{"formula": "Ti3Se2S4", "sg": "C2/m", "xc": "MACE-MPA-0 (machine-learned potential)", "remark": "doubtful: it includes the strain energy of another functional's geometry", "energy relative to the composition-weighted average of TiSe2 and TiS2 in their P-3m1 forms [meV atom⁻¹]": -16.17}